Relaxed structures from a DFT study of interstitial O near the interface of SiO2 on Si(111)

They can include metastable forms and reference structures, such as a clean host or a free molecule. Learned potentials proposed many of the starting structures, and made any amorphous part.

A periodic cell (H6O86Si182), relaxed in r2SCAN:
274
Lattice="11.5491 0 0 0 13.3358 0 -0.2515 0.7446 30.4363" pbc="T T T"
Si 9.544 3.629 0.545
Si 7.617 0.204 0.635
Si 11.444 0.291 0.684
Si 1.954 3.457 0.735
Si 0.031 6.906 0.72
Si 3.751 6.939 0.725
Si 1.858 10.282 0.707
Si 5.61 10.339 0.684
Si 9.594 10.269 0.656
Si 3.782 0.394 0.772
Si 5.674 3.603 0.804
Si 7.617 6.857 0.828
Si 7.597 9.172 1.33
Si 7.648 2.467 1.377
Si 11.457 2.514 1.434
Si 1.852 12.526 1.426
Si 1.896 5.724 1.477
Si 9.611 5.812 1.468
Si 11.497 9.144 1.474
Si 3.756 9.158 1.511
Si 5.678 12.53 1.495
Si 9.547 12.479 1.467
Si 5.66 5.823 1.56
Si 3.82 2.505 1.743
Si 7.628 9.167 3.735
Si 7.654 2.478 3.771
Si 11.478 2.501 3.812
Si 1.882 5.782 3.84
Si 9.597 5.812 3.824
Si 11.487 9.15 3.827
Si 1.855 12.506 3.803
Si 5.699 12.506 3.849
Si 9.556 12.488 3.822
Si 5.697 5.831 3.89
Si 3.783 9.16 3.855
Si 3.799 2.494 4.033
Si 9.561 1.377 4.604
Si 7.652 4.706 4.58
Si 11.498 4.704 4.641
Si 1.858 8.024 4.603
Si 5.723 8.068 4.615
Si 9.544 8.051 4.583
Si 3.768 11.391 4.625
Si 7.629 11.37 4.593
Si 11.484 11.38 4.603
Si 1.83 1.37 4.656
Si 5.751 1.374 4.664
Si 3.794 4.73 4.707
Si 7.66 4.717 6.941
Si 1.842 1.367 7.017
Si 5.741 1.371 7.008
Si 9.563 1.377 6.969
Si -0.045 4.712 6.991
Si 3.812 4.729 7.03
Si 1.87 8.037 6.958
Si 5.731 8.065 6.973
Si 9.56 8.05 6.959
Si 3.781 11.387 6.986
Si 7.643 11.371 6.958
Si 11.483 11.381 6.964
Si 9.566 3.603 7.748
Si 1.85 10.258 7.746
Si 7.653 0.248 7.77
Si 3.791 0.272 7.783
Si 11.46 0.252 7.797
Si 1.884 3.607 7.764
Si 5.751 3.605 7.752
Si -0.057 6.943 7.753
Si 7.641 6.935 7.761
Si 3.803 6.956 7.766
Si 5.715 10.282 7.767
Si 9.563 10.269 7.767
Si 1.915 3.623 10.104
Si 5.776 3.605 10.095
Si 9.579 3.613 10.099
Si -0.038 6.948 10.114
Si 3.813 6.949 10.112
Si 7.646 6.941 10.129
Si 1.846 10.252 10.102
Si 5.72 10.279 10.126
Si 9.568 10.278 10.139
Si 7.642 13.58 10.123
Si 3.794 0.273 10.151
Si 11.459 0.252 10.162
Si -0.029 2.516 10.826
Si 3.85 2.525 10.882
Si 7.681 2.462 10.895
Si 1.896 5.84 10.906
Si 5.717 5.812 10.91
Si 9.586 5.838 10.88
Si -0.073 9.153 10.948
Si 3.783 9.169 10.881
Si 7.642 9.168 10.922
Si 1.851 12.467 10.884
Si 5.718 12.489 10.941
Si 9.521 12.483 10.992
Si 0.275 2.649 13.123
Si 7.67 2.47 13.247
Si 3.954 2.562 13.229
Si 9.621 5.836 13.226
Si 3.787 9.185 13.223
Si 1.822 12.464 13.226
Si 5.717 5.785 13.272
Si 1.956 5.89 13.269
Si 7.62 9.116 13.287
Si -0.088 9.153 13.327
Si 5.701 12.486 13.31
Si 9.392 12.38 13.373
Si 2.082 1.387 13.808
Si 7.701 4.7 13.946
Si 5.774 1.395 14.049
O 10.78 1.744 13.974
Si 0.038 4.799 14.009
Si 5.683 8.017 13.961
Si 3.755 11.381 14.033
Si 9.523 8.012 14.132
Si 1.896 8.089 14.065
Si 11.402 11.393 14.081
Si 3.807 4.732 14.192
Si 7.513 11.264 14.229
Si 9.297 1.193 14.325
Si 1.878 1.352 16.09
Si 7.684 4.655 16.257
Si 5.672 8.028 16.28
Si 5.673 1.404 16.39
Si -0.028 4.691 16.362
Si 1.869 8.034 16.423
Si 3.718 11.344 16.38
Si 11.347 11.35 16.439
Si 9.466 7.933 16.526
Si 3.767 4.726 16.641
Si 9.468 1.342 16.687
Si 7.509 11.302 16.658
Si 3.735 13.59 17.029
Si 1.805 3.442 17.148
Si 1.747 10.274 17.11
Si 0.016 13.613 17.061
Si 5.793 3.634 17.167
Si 7.436 6.784 17.167
Si -0.055 6.909 17.174
Si 9.592 3.662 17.25
Si 3.834 7.039 17.328
Si 5.522 10.137 17.299
Si 9.469 10.14 17.329
Si 7.488 13.599 17.308
H 3.702 13.63 18.508
O 0.56 13.771 18.624
O 1.519 2.983 18.727
O 6.914 6.464 18.726
O 1.653 10.328 18.745
O 6.159 3.862 18.772
O 9.747 3.947 18.88
O 4.114 7.423 18.935
O 5.208 9.835 18.913
O 7.208 13.786 18.925
O 9.547 9.894 18.975
Si 1.185 1.618 19.54
Si 0.144 6.843 19.508
Si 6.565 5.163 19.661
H 1.178 5.858 19.901
Si 4.51 8.709 19.88
O 10.223 6.317 20.051
O 0.574 8.309 20.112
O 7.977 11.62 20.097
Si 9.525 4.849 20.22
Si 1.598 9.576 20.165
Si 7.965 13.222 20.221
O 2.518 1.081 20.276
O 9.468 13.802 20.314
Si 8.898 10.329 20.392
O 7.93 4.896 20.486
O 3.115 9.177 20.551
O 0.084 1.897 20.684
O 5.302 5.362 20.667
O 7.971 9.199 21.075
O 5.507 8.476 21.157
O 1.105 10.669 21.24
Si 10.581 0.901 21.404
O 4.771 1.346 21.541
O 10.179 4.198 21.527
O 10.043 10.679 21.453
O 7.211 13.67 21.544
Si 3.17 1.443 21.699
O 11.332 12.907 21.925
Si -0.143 11.297 22.03
O 2.733 2.945 22.136
Si 6.687 9.153 22.064
Si 5.177 5.508 22.274
Si 6.003 0.836 22.446
O 9.961 1.8 22.61
O 1.364 6.82 22.585
O 6.288 10.634 22.595
O 6.621 6.106 22.667
O 3.918 6.432 22.742
O 2.641 13.757 22.849
Si 10.431 3.345 22.862
H 0.581 7.226 22.964
O 5.113 4.103 23.072
O 0.425 3.352 23.252
O 6.577 1.991 23.398
O 5.501 12.969 23.372
Si 1.992 3.364 23.524
O 7.063 8.415 23.478
Si 2.533 6.335 23.6
O -0.011 10.866 23.567
Si 6.015 11.546 23.9
Si 7.002 6.89 24.013
Si 5.983 3.275 24.148
O 9.703 4.031 24.117
O 2.42 4.8 24.062
Si 2.275 0.69 24.414
O 8.408 6.334 24.623
O 2.374 2.281 24.663
O 0.749 13.6 24.676
O 7.225 4.055 24.792
O 4.815 10.995 24.826
O 7.325 11.738 24.849
O 2.291 10.86 24.947
H 9.858 13.075 24.87
O 2.373 7.146 25.003
Si 0.707 10.581 24.973
Si 8.641 4.769 25.054
O 5.774 6.59 25.051
O 0.565 9.015 25.291
O 5.018 2.865 25.375
O 3.305 13.221 25.363
Si 3.539 11.634 25.591
Si 11.104 13.06 25.631
Si 1.471 7.937 26.085
O 0.015 11.552 26.065
Si 7.538 11.979 26.44
O 9.085 4.666 26.606
Si 5.73 6.264 26.643
O 7.523 13.55 26.817
Si 5.092 3.257 26.94
O 8.942 11.302 26.886
O 10.937 13.979 26.939
O 0.351 7.124 26.955
O 5.818 4.705 27.053
O 7.035 7.051 27.139
O 2.478 8.6 27.17
O 3.751 11.425 27.185
O 4.359 6.79 27.282
O 6.364 11.265 27.262
O 3.632 3.333 27.598
O 5.911 2.119 27.731
O 8.478 2.425 27.8
O 10.932 3.165 27.788
O 10.637 9.375 27.782
Si 7.306 1.349 27.948
O 1.563 1.775 27.904
Si 9.417 3.722 27.881
Si -0.037 1.67 28.029
Si 3.759 8.086 28.017
O 4.905 9.219 28.031
Si 5.02 10.829 28.002
O 9.47 7.054 28.076
Si 10.911 7.786 28.064
Si 9.32 10.28 28.08
Si 7.973 7.634 28.282
O 8.077 9.247 28.254
Si 2.682 2.635 28.689
O 9.224 4.449 29.321
O 9.488 11.12 29.446
O 7.331 14.052 29.433
O 11.084 1.093 29.477
O 0.017 7.613 29.523
O 3.356 7.697 29.52
O 5.071 11.359 29.516
O 3.51 1.575 29.607
O 1.973 3.808 29.576
O 7.279 7.214 29.662
H 1.626 10.983 29.651
H 5.254 4.362 29.759

A periodic cell (H6O86Si182, charge +1, net moment 1 μB), relaxed in r2SCAN:
274
Lattice="11.5491 0 0 0 13.3358 0 -0.2515 0.7446 30.4363" pbc="T T T"
Si 9.531 3.619 0.546
Si 7.604 0.194 0.618
Si 11.429 0.277 0.661
Si 3.768 0.381 0.745
Si 1.942 3.442 0.71
Si 0.022 6.892 0.702
Si 3.739 6.929 0.707
Si 1.847 10.266 0.689
Si 5.601 10.328 0.683
Si 9.584 10.257 0.652
Si 5.665 3.594 0.78
Si 7.608 6.846 0.815
Si 7.591 9.16 1.328
Si 7.638 2.456 1.369
Si 11.451 2.501 1.42
Si 1.843 12.512 1.405
Si 1.889 5.711 1.46
Si 5.652 5.813 1.544
Si 9.606 5.803 1.46
Si 3.747 9.147 1.504
Si 11.491 9.129 1.465
Si 5.668 12.523 1.485
Si 9.537 12.469 1.457
Si 3.816 2.495 1.718
Si 7.611 9.148 3.727
Si 7.634 2.464 3.757
Si 11.463 2.485 3.793
Si 1.86 5.77 3.816
Si 9.577 5.795 3.81
Si 3.765 9.144 3.845
Si 11.47 9.131 3.813
Si 1.84 12.489 3.779
Si 5.681 12.492 3.834
Si 9.539 12.473 3.807
Si 5.676 5.818 3.872
Si 3.782 2.482 4.004
Si 1.821 1.355 4.631
Si 5.735 1.361 4.648
Si 9.547 1.363 4.587
Si 7.632 4.693 4.569
Si 11.484 4.69 4.621
Si 1.845 8.007 4.596
Si 9.53 8.031 4.572
Si 5.707 8.052 4.611
Si 3.754 11.377 4.614
Si 7.613 11.354 4.578
Si 11.473 11.364 4.583
Si 3.772 4.72 4.682
Si 9.545 1.36 6.945
Si 7.627 4.701 6.927
Si 1.848 8.017 6.95
Si 9.539 8.021 6.941
Si 7.621 11.347 6.937
Si 11.467 11.357 6.938
Si 1.83 1.35 6.985
Si 5.716 1.355 6.988
Si 3.772 4.717 6.998
Si 11.483 4.696 6.966
Si 5.706 8.043 6.969
Si 3.762 11.368 6.974
Si 7.635 0.228 7.739
Si 1.858 3.586 7.747
Si 5.705 3.595 7.72
Si 9.547 3.591 7.716
Si 11.474 6.922 7.749
Si 1.833 10.24 7.738
Si 9.549 10.24 7.733
Si 11.454 0.234 7.755
Si 3.774 0.256 7.771
Si 3.779 6.935 7.767
Si 7.621 6.918 7.76
Si 5.697 10.263 7.76
Si 3.773 0.253 10.139
Si 1.872 3.595 10.085
Si 5.696 3.6 10.053
Si 9.546 3.598 10.057
Si -0.061 6.92 10.111
Si 3.78 6.92 10.117
Si 7.62 6.92 10.129
Si 1.826 10.228 10.092
Si 9.551 10.234 10.093
Si 5.7 10.256 10.119
Si 7.622 13.562 10.083
Si 11.453 13.566 10.107
Si -0.066 2.488 10.794
Si 7.612 2.473 10.785
Si 3.797 2.501 10.893
Si 1.865 5.803 10.918
Si 5.693 5.792 10.915
Si 9.564 5.813 10.878
Si -0.089 9.129 10.943
Si 3.763 9.144 10.878
Si 7.631 9.152 10.918
Si 1.835 12.446 10.874
Si 9.526 12.445 10.899
Si 5.707 12.474 10.925
Si -0.049 2.492 13.111
Si 7.608 2.471 13.103
Si 9.583 5.809 13.226
Si 3.755 9.131 13.22
Si 1.825 12.423 13.22
Si 3.811 2.517 13.253
Si 1.874 5.79 13.288
Si 5.696 5.768 13.282
Si -0.102 9.117 13.325
Si 7.634 9.155 13.286
Si 9.497 12.427 13.256
Si 5.706 12.471 13.292
Si 1.866 1.348 13.839
Si 9.556 1.38 13.787
Si 7.68 4.663 13.948
Si 5.731 1.387 14.025
Si -0.061 4.672 14.037
Si 5.692 8.023 13.954
Si 3.77 11.342 14.017
Si 1.862 8.014 14.071
Si 9.511 7.992 14.129
Si 11.426 11.361 14.075
Si 3.776 4.707 14.207
Si 7.588 11.348 14.201
O 9.539 1.598 15.392
Si 1.869 1.321 16.127
Si 7.732 4.608 16.272
Si 5.684 8.015 16.27
Si 5.721 1.41 16.38
Si -0.025 4.674 16.399
Si 1.862 8.016 16.432
Si 3.744 11.333 16.36
Si 11.357 11.343 16.438
Si 9.471 7.918 16.519
Si 7.546 11.329 16.638
Si 3.784 4.715 16.661
Si 9.587 1.389 17.019
Si 3.778 13.583 17.012
Si 1.773 10.273 17.093
Si 1.827 3.424 17.165
Si 5.829 3.635 17.197
Si 7.453 6.76 17.152
Si -0.057 6.904 17.215
Si 0.09 13.562 17.227
Si 3.845 7.043 17.337
Si 5.562 10.137 17.278
Si 9.482 10.128 17.323
Si 9.643 3.708 17.433
Si 7.525 13.613 17.369
H 3.728 13.621 18.492
O 1.553 2.938 18.732
O 6.93 6.462 18.712
O 1.694 10.369 18.722
O 6.214 3.864 18.799
O 0.726 13.652 18.75
O 4.128 7.452 18.935
O 5.264 9.844 18.893
O 9.821 4.152 19.001
O 9.543 9.871 18.963
O 7.148 13.756 18.972
Si 1.265 1.595 19.596
Si 0.144 6.917 19.57
Si 6.584 5.185 19.682
Si 4.545 8.739 19.873
H 1.154 5.905 19.953
O 0.624 8.384 20.12
O 8.054 11.641 20.112
O 10.222 6.481 20.188
Si 1.647 9.65 20.161
Si 7.979 13.238 20.246
O 9.462 0.558 20.273
O 2.612 1.125 20.335
Si 9.537 5.006 20.347
Si 8.935 10.322 20.395
O 3.162 9.245 20.539
O 7.934 4.982 20.551
O 0.119 1.914 20.684
O 5.305 5.38 20.665
O 7.989 9.221 21.092
O 5.532 8.491 21.152
O 1.162 10.764 21.217
Si 10.576 0.951 21.39
O 10.112 10.639 21.427
O 4.838 1.39 21.604
O 10.197 4.327 21.633
O 7.262 13.653 21.599
Si 3.239 1.482 21.766
O 11.277 12.934 21.919
Si -0.115 11.329 22.015
Si 6.7 9.174 22.074
O 2.776 2.975 22.201
Si 5.185 5.521 22.276
Si 6.062 0.852 22.498
O 9.957 1.864 22.583
O 1.358 6.796 22.59
O 6.283 10.654 22.595
O 6.62 6.14 22.668
O 3.914 6.427 22.742
Si 10.45 3.388 22.909
O 2.689 13.784 22.893
H 0.564 7.182 22.967
O 5.152 4.108 23.063
O 0.446 3.353 23.279
O 6.652 2.011 23.435
O 5.534 12.995 23.421
O 7.069 8.44 23.491
O 0.025 10.892 23.548
Si 2.01 3.381 23.578
Si 2.536 6.34 23.61
Si 6.023 11.551 23.914
Si 7.008 6.911 24.018
O 2.43 4.818 24.118
Si 6.015 3.293 24.154
O 9.73 4.027 24.193
Si 2.287 0.706 24.451
O 8.42 6.356 24.623
O 2.375 2.294 24.719
O 0.755 13.612 24.671
O 7.233 4.095 24.812
O 4.818 11.006 24.837
H 9.859 13.085 24.836
O 7.341 11.714 24.857
O 5.776 6.601 25.049
O 2.381 7.185 24.991
Si 0.713 10.598 24.966
O 2.297 10.868 24.96
Si 8.65 4.798 25.08
O 0.556 9.034 25.288
O 5.031 2.873 25.362
O 3.304 13.23 25.406
Si 3.543 11.64 25.607
Si 11.097 13.072 25.61
Si 1.469 7.959 26.075
O 0.006 11.567 26.051
Si 7.544 11.978 26.443
O 9.072 4.7 26.637
Si 5.723 6.268 26.637
O 7.518 13.553 26.806
O 10.91 0.657 26.915
Si 5.087 3.259 26.929
O 0.354 7.133 26.941
O 8.95 11.311 26.894
O 5.803 4.711 27.056
O 7.029 7.052 27.136
O 2.473 8.618 27.168
O 3.754 11.418 27.199
O 4.349 6.795 27.27
O 6.372 11.266 27.273
O 3.621 3.323 27.578
O 5.903 2.122 27.726
O 8.469 2.431 27.795
O 10.921 3.171 27.795
O 10.642 9.378 27.784
Si 7.299 1.352 27.934
O 1.545 1.765 27.887
Si 9.407 3.728 27.885
Si -0.056 1.669 28.011
Si 10.912 7.787 28.05
Si 3.754 8.091 28.006
O 4.91 9.213 28.039
Si 5.027 10.822 28.004
O 9.47 7.058 28.068
Si 9.322 10.28 28.077
Si 7.973 7.635 28.271
O 8.078 9.248 28.253
Si 2.67 2.624 28.663
O 9.211 4.447 29.329
O 9.487 11.115 29.45
O 7.323 14.049 29.42
O 11.068 1.081 29.458
O 0.016 7.603 29.512
O 3.344 7.693 29.508
O 5.073 11.352 29.52
O 3.496 1.563 29.585
O 1.963 3.796 29.556
H 1.613 10.96 29.633
H 5.252 4.355 29.736
O 7.28 7.21 29.653

A periodic cell (H6O86Si182), relaxed in r2SCAN:
274
Lattice="11.5491 0 0 0 13.3358 0 -0.2515 0.7446 30.4363" pbc="T T T"
Si 7.605 0.187 0.637
Si 9.534 3.613 0.555
Si 11.43 0.274 0.68
Si 1.949 3.439 0.725
Si 0.023 6.887 0.719
Si 3.744 6.923 0.727
Si 1.847 10.262 0.703
Si 5.602 10.323 0.68
Si 9.581 10.252 0.661
Si 3.772 0.376 0.761
Si 5.666 3.585 0.801
Si 7.609 6.841 0.836
Si 7.585 9.156 1.337
Si 7.638 2.448 1.381
Si 11.452 2.496 1.429
Si 1.841 12.507 1.417
Si 1.889 5.704 1.473
Si 9.603 5.794 1.472
Si 3.747 9.142 1.508
Si 11.486 9.125 1.473
Si 5.665 12.512 1.493
Si 9.535 12.461 1.468
Si 5.65 5.803 1.564
Si 3.812 2.486 1.736
Si 7.614 9.142 3.74
Si 7.641 2.452 3.773
Si 11.468 2.475 3.807
Si 1.869 5.755 3.837
Si 9.582 5.781 3.825
Si 11.474 9.125 3.826
Si 1.844 12.48 3.795
Si 5.686 12.481 3.848
Si 9.544 12.463 3.822
Si 5.679 5.802 3.897
Si 3.771 9.135 3.853
Si 3.788 2.469 4.028
Si 1.82 1.344 4.649
Si 9.551 1.351 4.603
Si 7.635 4.676 4.584
Si 11.486 4.675 4.636
Si 1.847 7.997 4.599
Si 5.708 8.04 4.617
Si 9.531 8.018 4.575
Si 7.616 11.346 4.595
Si 3.756 11.366 4.622
Si 11.474 11.356 4.601
Si 5.738 1.348 4.665
Si 3.774 4.7 4.717
Si 7.638 4.679 6.946
Si 9.546 8.004 6.944
Si 1.832 1.336 7.009
Si 5.727 1.339 7.009
Si 9.553 1.348 6.967
Si 3.781 4.691 7.045
Si 11.488 4.675 6.984
Si 1.855 8.005 6.954
Si 5.714 8.031 6.975
Si 7.631 11.342 6.961
Si 3.769 11.356 6.983
Si 11.473 11.352 6.963
Si 9.552 3.572 7.746
Si 11.479 6.903 7.744
Si 1.838 10.226 7.743
Si 9.553 10.218 7.739
Si 3.778 0.24 7.78
Si 7.643 0.223 7.775
Si 11.454 0.228 7.794
Si 1.849 3.564 7.787
Si 5.724 3.571 7.761
Si 3.783 6.923 7.77
Si 7.624 6.897 7.756
Si 5.702 10.25 7.764
Si 1.856 3.562 10.136
Si 5.738 3.564 10.107
Si 9.558 3.583 10.095
Si -0.047 6.897 10.104
Si 3.789 6.909 10.118
Si 7.625 6.895 10.123
Si 1.837 10.217 10.098
Si 5.708 10.245 10.122
Si 9.562 10.197 10.098
Si 3.782 13.574 10.146
Si 7.64 13.553 10.13
Si 11.452 13.558 10.159
Si 7.662 2.45 10.898
Si 3.805 2.483 10.894
Si 11.456 2.47 10.906
Si 1.877 5.787 10.915
Si 5.694 5.774 10.913
Si 9.571 5.807 10.881
Si -0.073 9.095 10.934
Si 3.771 9.134 10.882
Si 7.628 9.119 10.902
Si 1.842 12.433 10.881
Si 9.529 12.399 10.917
Si 5.712 12.46 10.931
Si 3.816 2.483 13.242
Si 7.639 2.542 13.246
Si 9.595 5.823 13.229
Si 3.771 9.171 13.223
Si 1.814 12.416 13.223
Si -0.039 2.586 13.251
Si 1.939 5.808 13.282
Si 5.654 5.766 13.277
Si -0.048 9.004 13.311
Si 7.603 9.049 13.262
Si 9.509 12.088 13.256
Si 5.734 12.472 13.295
Si 1.863 1.347 13.852
Si 5.743 1.392 14.031
Si 7.652 4.75 13.953
Si 5.653 7.992 13.959
Si -0.054 11.197 14.049
Si 3.779 11.38 14.025
Si -0.009 4.778 14.051
Si 1.925 7.999 14.074
Si 9.516 7.982 14.132
O 9.603 13.484 14.077
Si 3.779 4.661 14.207
Si 7.533 11.201 14.173
Si 9.581 1.755 14.299
Si 1.927 1.369 16.133
Si 7.706 4.703 16.27
Si 5.686 8.068 16.276
Si 5.717 1.442 16.373
Si 0.005 4.764 16.403
Si 1.885 8.073 16.431
Si 3.749 11.375 16.372
Si 11.365 11.387 16.407
Si 9.479 7.958 16.528
Si 7.567 11.347 16.597
Si 9.603 1.565 16.659
Si 3.788 4.749 16.663
Si 3.799 13.613 17.039
Si 1.77 10.325 17.1
Si 0.051 13.665 17.063
Si 1.824 3.472 17.168
Si 5.828 3.669 17.186
Si 7.443 6.827 17.174
Si -0.035 6.973 17.213
Si 7.612 13.681 17.17
Si 9.635 3.793 17.333
Si 3.85 7.081 17.335
Si 5.567 10.189 17.28
Si 9.5 10.172 17.306
H 3.75 13.644 18.519
O 0.542 13.78 18.649
O 1.529 2.992 18.737
O 6.918 6.506 18.733
O 1.685 10.377 18.734
O 7.373 0.506 18.799
O 6.208 3.895 18.79
O 4.129 7.475 18.94
O 5.265 9.874 18.895
O 9.78 4.089 18.95
O 9.563 9.932 18.954
Si 1.178 1.633 19.552
Si 0.163 6.92 19.554
Si 6.581 5.21 19.678
H 1.186 5.915 19.928
Si 4.55 8.764 19.87
O 10.244 6.432 20.14
O 0.624 8.382 20.141
O 7.982 11.657 20.065
Si 1.644 9.652 20.168
Si 8.007 13.264 20.151
O 2.505 1.082 20.29
Si 9.538 4.966 20.296
O 9.513 13.805 20.325
Si 8.921 10.38 20.37
O 7.938 4.991 20.531
O 3.166 9.263 20.546
O 0.086 1.945 20.697
O 5.303 5.39 20.67
O 5.548 8.51 21.143
O 8.014 9.247 21.078
O 1.147 10.755 21.23
Si 10.594 0.942 21.423
O 10.077 10.758 21.411
O 7.182 13.751 21.416
O 4.756 1.388 21.532
O 10.185 4.288 21.591
Si 3.159 1.463 21.706
Si -0.115 11.353 22.023
O 11.36 12.967 21.97
O 2.714 2.965 22.138
Si 6.723 9.185 22.057
Si 5.168 5.536 22.278
Si 6.02 0.883 22.39
O 9.942 1.85 22.605
O 1.349 6.849 22.594
O 6.314 10.663 22.585
O 6.611 6.131 22.678
O 3.907 6.462 22.737
Si 10.427 3.383 22.894
O 2.653 13.778 22.867
H 0.578 7.272 22.979
O 5.095 4.132 23.081
O 6.608 2.042 23.333
O 0.419 3.354 23.284
O 5.562 13.012 23.335
Si 1.99 3.386 23.533
O 7.088 8.438 23.47
Si 2.526 6.362 23.599
O 0.003 10.875 23.55
Si 6.038 11.584 23.882
Si 7.002 6.918 24.018
Si 5.989 3.288 24.127
O 2.412 4.827 24.058
O 9.708 4.045 24.165
Si 2.284 0.719 24.429
O 8.402 6.354 24.637
O 2.388 2.31 24.673
O 0.758 13.633 24.695
O 7.216 4.08 24.784
O 4.822 11.047 24.795
O 7.34 11.753 24.845
H 9.866 13.087 24.848
O 2.298 10.885 24.938
O 2.373 7.169 25.004
Si 0.715 10.6 24.962
Si 8.628 4.79 25.074
O 5.768 6.632 25.053
O 0.569 9.036 25.291
O 5.042 2.828 25.352
O 3.314 13.248 25.377
Si 3.548 11.658 25.582
Si 11.103 13.076 25.625
Si 1.466 7.953 26.086
O 0.015 11.568 26.052
Si 7.542 11.979 26.439
O 9.053 4.675 26.63
Si 5.713 6.265 26.637
O 7.518 13.548 26.821
Si 5.082 3.238 26.915
O 0.343 7.134 26.946
O 8.943 11.3 26.888
O 10.908 13.986 26.936
O 5.783 4.699 27.018
O 7.025 7.023 27.155
O 2.468 8.609 27.18
O 3.76 11.423 27.172
O 4.343 6.788 27.28
O 6.367 11.255 27.251
O 3.617 3.299 27.568
O 5.906 2.12 27.729
O 8.471 2.419 27.812
O 10.918 3.169 27.796
O 10.632 9.373 27.789
O 1.542 1.763 27.903
Si 9.402 3.722 27.892
Si 7.297 1.346 27.952
Si -0.059 1.668 28.03
Si 3.752 8.085 28.019
O 4.902 9.213 28.027
Si 5.024 10.822 27.994
O 9.465 7.05 28.078
Si 10.905 7.783 28.064
Si 9.309 10.272 28.08
O 8.066 9.236 28.241
Si 7.966 7.624 28.285
Si 2.674 2.617 28.676
O 9.209 4.445 29.333
O 7.314 14.043 29.435
O 11.063 1.084 29.474
O 0.012 7.599 29.522
O 3.354 7.691 29.522
O 9.468 11.107 29.451
O 5.074 11.348 29.511
O 3.501 1.557 29.596
O 1.977 3.797 29.566
H 1.613 10.958 29.647
O 7.276 7.212 29.669
H 5.251 4.345 29.756
